Simulation summary

With r²SCAN+rVV10, we obtain for a surface Cu atom (bonded to 9 Cu, and to Br of the adsorbate; level with the adsorbate-free surface's top heavy atom; one of 4 alike) beside intact adsorbed HfBr4 on bare Cu(111) (coverage 1.14 per nm²) a shortest bond length Cu-Cu of 2.51 Å, a longest bond length Cu-Cu of 2.54 Å and a bond length Cu-Br (to the adsorbate) of 2.85 Å.